The (001) surface of MgY$_{6}$Ru$_{5}$ (Immm, No. 71) (slab thickness = 21.6 Å) was studied in mBEEF, where its calculated bandgap energy equals 0.00 eV.

A 2D sheet of Cu$_{2}$SnCl$_{6}$ (R3, No. 146) (4 monolayers) was studied in HSE06+D3 (remark: doubtful), where its E$_{vac}$ − E$_{CBM}$ equals 4.60 eV.

Within CHGNet 0.3.0 (machine-learned potential), MnIr$_{5}$Sn$_{6}$ (P-31m, No. 162) (intermediate pair) is found to have a pair binding energy (negative = bound) of 0.019 eV.

The (11-20) surface of DyCd$_{2}$ (P6/mmm, No. 191) (slab thickness = 4.9 Å) was studied in BEEF-vdW, where its E$_{vac}$ − E$_{F}$ equals 3.73 eV.